compound; symmetry; case; method; electronic density of states near the Fermi level (within about 0.4 eV) [states/eV per atom]
Ti4InN2S; P-6m2; neutral Ti vacancy (site 2 of 2), 32-atom cell; MS-PBEl; 0.459